First-principles data

## selenium-doped GaP (F-43m) with a dopant concentration of 3.9×10²⁰ atoms/cm³ (1.56% of the phosphorus replaced), neutral dopants on a regular lattice, r2SCAN cell of the dopant-free crystal, SOC off
LAK on r2SCAN geometries results
remark: the same calculation in HSE06 missed its lab check
computed change in the band gap on doping (between the host-like band edges): -0.010 eV

## 2H-MoS₂:Sb (P63/mmc, 6.25% S-site substitution, [Sb] = 2.3×10²¹ cm⁻³), layered crystal in bulk form, neutral dopant superlattice, r2SCAN+rVV10 cell parameters of the undoped host, SOC excluded
LAK on r2SCAN+rVV10 geometries results
remark: not checked against measurements; its carriers are neither clearly free nor bound
computed change in the band gap on doping (between the host-like band edges): -0.188 eV

## GaAlAs₂ in the P-4m2 structure with 1.56% substitution of As by Si (3.4×10²⁰ cm⁻³), periodically doped ordered alloy, neutral impurities, r2SCAN cell parameters from before doping, excluding SOC
DFT-r2SCAN results
remark: the same calculation in HSE06 missed its lab check
computed change in the band gap on doping (between the host-like band edges): -0.056 eV

## GaAlAs₂ in the P-4m2 structure with 1.56% substitution of As by S (3.4×10²⁰ cm⁻³), periodically doped ordered alloy, neutral impurities, r2SCAN cell parameters from before doping, excluding SOC
LAK on r2SCAN geometries results
remark: the same calculation in HSE06 missed its lab check
computed change in the band gap on doping (between the host-like band edges): -0.024 eV

## InGaZnO4 (R3m) with Hf on 4% of the Zn sites (4.9×10²⁰ cm⁻³), crystal with Ga and Zn in separate layers, periodic array of neutral dopants, at the undoped r2SCAN lattice, no spin-orbit coupling
LAK on r2SCAN geometries results
remark: the same calculation in HSE06 missed its lab check
computed change in the band gap on doping (between the host-like band edges): 0.002 eV

## P63mc 4H-SiC with 1.56% substitution of Si by Mn (7.6×10²⁰ cm⁻³), periodic neutral impurity centers of 3m symmetry, pseudo-cubic site with a first shell of 4 C, pristine r2SCAN lattice vectors, non-SOC calculation
TASK on r2SCAN geometries results
remark: not checked against measurements; another form is close in energy, and other methods may prefer it
computed change in the band gap on doping (between the host-like band edges): 0.064 eV

## Se-site-doped 2H-WSe₂ (P63/mmc) with an atomic ratio P/(Se + P) of 2.08% (6.7×10²⁰ cm⁻³), layered crystal in bulk form, neutral dopant superlattice, r2SCAN+rVV10 cell parameters of the undoped host, SOC excluded
LAK on r2SCAN+rVV10 geometries results
remark: the same calculation in HSE06 missed its lab check
computed change in the band gap on doping (between the host-like band edges): -0.087 eV

## crystalline ZnSe (F-43m) containing 6.25 Na_Zn impurities per hundred Zn sites (1.4×10²¹ cm⁻³), neutral dopants on a regular lattice, r2SCAN cell of the dopant-free crystal, SOC off
LAK on r2SCAN geometries results
remark: the same calculation in HSE06 missed its lab check
computed change in the band gap on doping (between the host-like band edges): 0.094 eV

## crystalline InP (F-43m) containing 6.25 Sb_P impurities per hundred P sites (1.2×10²¹ cm⁻³), periodic impurity array (q = 0), undoped r2SCAN+rVV10 latt. params., w/o SOC
TASK on r2SCAN geometries results
remark: the same calculation in HSE06 missed its lab check
computed change in the band gap on doping (between the host-like band edges): -0.080 eV

## MgZnO₂:F (space group Pmc2₁) with F substituting 3.12% of O, [F_O] = 1.3×10²¹ cm⁻³, ordered alloy, periodic array of neutral dopants, site beside 2 Mg and 2 Zn, at the undoped r2SCAN lattice, site symmetry m, no spin-orbit coupling
LAK on r2SCAN geometries results
remark: the same calculation in HSE06 missed its lab check; another form is close in energy, and other methods may prefer it
computed change in the band gap on doping (between the host-like band edges): -0.082 eV

## tellurium-doped InSb (F-43m) with a dopant concentration of 2.3×10²⁰ atoms/cm³ (1.56% of the antimony replaced), periodic impurity array (q = 0), undoped r2SCAN+rVV10 latt. params., w/o SOC
LAK on r2SCAN geometries results
remark: the same calculation in HSE06 missed its lab check
computed change in the band gap on doping (between the host-like band edges): -0.011 eV

## 2H-MoSe2 (P63/mmc) with W on 4.17% of the Mo sites (6.7×10²⁰ cm⁻³), bulk layered crystal, periodic array of neutral dopants, at the undoped r2SCAN+rVV10 lattice, no spin-orbit coupling
LAK on r2SCAN+rVV10 geometries results
remark: the same calculation in HSE06 missed its lab check
computed change in the band gap on doping (between the host-like band edges): 0.004 eV

## R3m InGaZnO₄ with Si substituted for 4% of the Zn atoms (4.9×10²⁰ cm⁻³), host crystal with unmixed Ga and Zn layers at its undoped r2SCAN lattice constants, regularly spaced neutral dopants on sites with mirror symmetry only, without spin-orbit effects
LAK on r2SCAN geometries results
remark: the same calculation in HSE06 missed its lab check
computed change in the band gap on doping (between the host-like band edges): -0.026 eV

## diamond (Fd-3m) with Ge on 3.12% of the C sites (5.5×10²¹ cm⁻³), periodic array of neutral dopants, at the undoped r2SCAN lattice, no spin-orbit coupling
HSE06 on r2SCAN geometries results
remark: this method missed its lab check
computed change in the band gap on doping (between the host-like band edges): -0.363 eV

## Si (Fd-3m) substitutionally doped with 1.5×10²¹ cm⁻³ O (3.12 at.%), non-SOC calculation, ordered array of charge-neutral dopants, local symmetry C2v, undoped lattice constants from r2SCAN
LAK on r2SCAN geometries results
remark: not checked against measurements; the host is distorted throughout the cell; other states lie between the host-like edges
computed change in the band gap on doping (between the host-like band edges): 0.141 eV

## cubic SrTiO₃ (Pm-3m) with a 12.5% Ta fraction on the Ti sublattice (2.1×10²¹ cm⁻³), neutral dopants on a regular lattice, r2SCAN cell of the dopant-free crystal, SOC off
LAK on r2SCAN geometries results
remark: the same calculation in HSE06 missed its lab check; forms that distort the whole host were lower
computed change in the band gap on doping (between the host-like band edges): 0.261 eV

## GaAlAs₂ in the P-4m2 structure with 3.12% substitution of As by S (6.8×10²⁰ cm⁻³), periodically doped ordered alloy, neutral impurities, r2SCAN cell parameters from before doping, excluding SOC
DFT-r2SCAN results
remark: the same calculation in HSE06 missed its lab check
computed change in the band gap on doping (between the host-like band edges): -0.007 eV

## Si₃Ge in the P-4m2 structure with 2.08% substitution of Si by Ti (7.5×10²⁰ cm⁻³), ordered alloy, periodic array of neutral dopants, site beside 2 Si and 2 Ge, at the undoped r2SCAN lattice, no spin-orbit coupling
LAK on r2SCAN geometries results
remark: the same calculation in HSE06 missed its lab check; other states lie between the host-like edges
computed change in the band gap on doping (between the host-like band edges): 0.156 eV

## AlSb (F-43m) with Cd on 6.25% of the Al sites (1.1×10²¹ cm⁻³), periodic array of neutral dopants, at the undoped r2SCAN+rVV10 lattice, no spin-orbit coupling
DFT-r2SCAN results
remark: the same calculation in HSE06 missed its lab check
computed change in the band gap on doping (between the host-like band edges): -0.069 eV

## crystalline InP (F-43m) containing 6.25 Ga_In impurities per hundred In sites (1.2×10²¹ cm⁻³), periodic impurity array (q = 0), undoped r2SCAN+rVV10 latt. params., w/o SOC
HSE06 on r2SCAN geometries results
remark: this method missed its lab check
computed change in the band gap on doping (between the host-like band edges): -0.037 eV

## R3m InGaZnO₄ with Sc substituted for 6.25% of the Ga atoms (7.7×10²⁰ cm⁻³), gallium and zinc occupying different crystal layers, neutral dopant superlattice, r2SCAN cell parameters of the undoped host, SOC excluded
TASK on r2SCAN geometries results
remark: the same calculation in HSE06 missed its lab check
computed change in the band gap on doping (between the host-like band edges): 0.077 eV

## Si (Fd-3m) with Ti on 1.56% of the Si sites (7.7×10²⁰ cm⁻³), periodic array of neutral dopants, at the undoped r2SCAN lattice, no spin-orbit coupling
HSE06 on r2SCAN geometries results
remark: this method missed its lab check
computed change in the band gap on doping (between the host-like band edges): 0.042 eV

## AlAs (F-43m) with Se on 1.56% of the As sites (3.4×10²⁰ cm⁻³), periodic array of neutral dopants, at the undoped r2SCAN lattice, no spin-orbit coupling
LAK on r2SCAN geometries results
remark: the same calculation in HSE06 missed its lab check
computed change in the band gap on doping (between the host-like band edges): -0.003 eV

## Si_Mg-doped MgZnO₂ (Pmc2_1, 3.12% of Mg sites, 6.6×10^20 cm^-3), periodically doped ordered alloy, neutral impurities, r2SCAN cell parameters from before doping, excluding SOC
TASK on r2SCAN geometries results
remark: the same calculation in HSE06 missed its lab check
computed change in the band gap on doping (between the host-like band edges): -0.182 eV

## α-Ga2O3 (R-3c) with Mo on 1.56% of the Ga sites (6.5×10²⁰ cm⁻³), periodic array of neutral dopants, at the undoped r2SCAN lattice, no spin-orbit coupling
DFT-r2SCAN results
remark: not checked against measurements; other states lie between the host-like edges
computed change in the band gap on doping (between the host-like band edges): 0.066 eV

## crystalline AlSb (F-43m) containing 6.25 O_Sb impurities per hundred Sb sites (1.1×10²¹ cm⁻³), dopants neutral and periodically arranged, cell fixed at undoped r2SCAN+rVV10, Wyckoff site symmetry 3m, no SOC
HSE06 on r2SCAN geometries results
remark: not checked against measurements; other states lie between the host-like edges
computed change in the band gap on doping (between the host-like band edges): 0.082 eV
computed gap between the doped cell's filled and empty bands (at the sampled k-points): 0.122 eV

## α-phase Ga₂O₃ (space group R-3c) with 6.25% of the Ga atoms replaced by Zr (2.6×10²¹ cm⁻³), neutral dopants on a regular lattice, r2SCAN cell of the dopant-free crystal, SOC off
LAK on r2SCAN geometries results
remark: the same calculation in HSE06 missed its lab check; dopant states pin the Fermi level, so the carrier count is an estimate
computed change in the band gap on doping (between the host-like band edges): 0.276 eV

## wurtzite CdSe (P63mc) with Al on 1.39% of the Cd sites (2.4×10²⁰ cm⁻³), periodic array of neutral dopants, at the undoped r2SCAN+rVV10 lattice, no spin-orbit coupling
DFT-r2SCAN results
remark: the same calculation in HSE06 missed its lab check
computed change in the band gap on doping (between the host-like band edges): -0.007 eV

## cubic SrTiO₃ (Pm-3m) with a 12.5% Sb fraction on the Ti sublattice (2.1×10²¹ cm⁻³), neutral dopants on a regular lattice, r2SCAN cell of the dopant-free crystal, SOC off
TASK on r2SCAN geometries results
remark: the same calculation in HSE06 missed its lab check; forms that distort the whole host were lower
computed change in the band gap on doping (between the host-like band edges): 0.421 eV

## cubic BN (F-43m) with C on 1.56% of the N sites (1.3×10²¹ cm⁻³), periodic array of neutral dopants, at the undoped r2SCAN lattice, site symmetry 3m, no spin-orbit coupling
TASK on r2SCAN geometries results
remark: not checked against measurements; another form is close in energy, and other methods may prefer it; other states lie between the host-like edges
computed change in the band gap on doping (between the host-like band edges): -0.070 eV

## Mo-site-doped 2H-MoS₂ (P63/mmc) with an atomic ratio Ta/(Mo + Ta) of 3.12% (5.8×10²⁰ cm⁻³), layered crystal in bulk form, neutral dopant superlattice, r2SCAN+rVV10 cell parameters of the undoped host, SOC excluded
HSE06 on r2SCAN+rVV10 geometries results
remark: this method missed its lab check
computed change in the band gap on doping (between the host-like band edges): -0.089 eV

## tellurium-doped BAs (F-43m) with a dopant concentration of 5.7×10²⁰ atoms/cm³ (1.56% of the arsenic replaced), neutral dopants on a regular lattice, r2SCAN cell of the dopant-free crystal, SOC off
DFT-r2SCAN results
remark: the same calculation in HSE06 missed its lab check
computed change in the band gap on doping (between the host-like band edges): -0.030 eV